Simulation summary

In the lab, Be (hcp, P63/mmc) at ambient pressure shows a = 2.285, c = 3.583 Å. In the lab, Be (α, P63/mmc) at ambient pressure shows a density of 1.85 g/cm³. With PBEsol, we obtain for Be (P63/mmc) (at 8 GPa) a lattice constant a of 2.211 Å, a c-axis lattice parameter of 3.498 Å, a crystal density of 2.020 g cm⁻³, a mean NN distance of 2.166 Å, a smallest first-neighbour distance of beryllium of 2.166 Å and a longest Be–neighbour distance in the first coordination sphere of 2.211 Å. Calculations on HfTiTe4 (P-3m1) with rev-vdW-DF2 yield a lattice constant a of 3.847 Å, a c-axis lattice parameter of 13.20 Å, a crystal density of 7.232 g cm⁻³ and a mean NN distance of 2.827 Å. Calculations on Zr3HfO8 (Pmm2) (+1% uniaxial strain along [001]) with r2SCAN yield a lattice constant a of 3.590 Å, a b-axis lattice constant of 7.176 Å, a c-axis lattice parameter of 5.265 Å, a crystal density of 7.104 g cm⁻³, a mean NN distance of 2.064 Å and a smallest first-neighbour distance of oxygen of 2.054 Å. Calculations on SnSi2Ge3 (I-4m2) (-0.75% biaxial strain in the (001) plane) with PBEsol yield a lattice constant a of 4.014 Å, a c-axis lattice parameter of 17.30 Å, a crystal density of 4.679 g cm⁻³, a mean NN distance of 2.443 Å, a smallest first-neighbour distance of silicon of 2.412 Å and a longest Si–neighbour distance in the first coordination sphere of 2.423 Å. Calculations on La4MnO7 (P6_3mc) with PBE+U yield a lattice constant a of 8.550 Å and a c-axis lattice parameter of 6.160 Å. With PBE+D3(BJ), we obtain for ScPSe2Te2 (P-6m2) a lattice constant a of 3.690 Å, a c-axis lattice parameter of 12.06 Å, a crystal density of 5.709 g cm⁻³ and a mean NN distance of 2.738 Å. Calculations on Li3Ag5 (P3m1) with PBE yield a lattice constant a of 2.943 Å, a c-axis lattice parameter of 18.58 Å, a crystal density of 6.675 g cm⁻³ and a mean NN distance of 2.813 Å. Calculations on GeSi3O8 (Cmmm) with PBE yield a lattice constant a of 6.046 Å, a b-axis lattice constant of 6.098 Å, a c-axis lattice parameter of 5.500 Å, a crystal density of 4.665 g cm⁻³ and a mean NN distance of 1.791 Å. With PBE, we obtain for Pb2CGe (P-4m2) a lattice constant a of 4.071 Å, a crystal density of 8.033 g cm⁻³, a mean NN distance of 2.489 Å, a smallest first-neighbour distance of carbon of 2.406 Å and a longest C–neighbour distance in the first coordination sphere of 2.406 Å. With PBE, we obtain for TaNBr (Cmmm) (at 16 GPa) a lattice constant a of 6.613 Å, a b-axis lattice constant of 9.277 Å, a c-axis lattice parameter of 3.101 Å, a crystal density of 9.597 g cm⁻³, a mean NN distance of 2.188 Å and a smallest first-neighbour distance of tantalum of 1.977 Å. Calculations on Sr2ZrRuO6 (I4/m) (-1% biaxial strain in the (001) plane) with PBEsol yield a lattice constant a of 5.573 Å, a c-axis lattice parameter of 8.121 Å, a crystal density of 6.103 g cm⁻³, a mean NN distance of 2.099 Å, a smallest first-neighbour distance of oxygen of 1.959 Å and a longest O–neighbour distance in the first coordination sphere of 2.075 Å. Calculations on Ge5Si3C2 (R3m) (+3% biaxial strain in the (0001) plane) with PBEsol yield a lattice constant a of 3.732 Å, a c-axis lattice parameter of 44.99 Å, a crystal density of 4.327 g cm⁻³, a mean NN distance of 2.180 Å, a smallest first-neighbour distance of silicon of 2.210 Å and a longest Si–neighbour distance in the first coordination sphere of 2.398 Å. Calculations on NbVO5 (Cm) (-3.6% biaxial strain in the (001) plane) with r2SCAN yield a lattice constant a of 11.84 Å, a b-axis lattice constant of 3.570 Å, a c-axis lattice parameter of 4.277 Å, a crystal density of 4.115 g cm⁻³, a mean NN distance of 1.738 Å and a smallest first-neighbour distance of oxygen of 1.577 Å. With PBE, we obtain for DyLaNi10 (Immm) a lattice constant a of 4.916 Å, a b-axis lattice constant of 7.933 Å and a c-axis lattice parameter of 8.523 Å. With PBE, we obtain for ZrVCo (Amm2) a lattice constant a of 8.052 Å, a b-axis lattice constant of 5.101 Å and a c-axis lattice parameter of 8.831 Å. With r2SCAN, we obtain for BaSrHf2O6 (P4/mmm) a lattice constant a of 4.134 Å, a c-axis lattice parameter of 8.268 Å, a crystal density of 7.965 g cm⁻³ and a mean NN distance of 2.229 Å.